Calculated properties

Task: estimate the r2SCAN+D3(BJ) result for C4H8N10O8 in P-1, No. 2.
Answer: theoretical band-gap energy 2.84 eV

Task: estimate the MVS result for Hf6AlGaN in F-43m.
Answer: mean density of states in a window of roughly ±0.2 eV centred on EF 0.788 states/eV per atom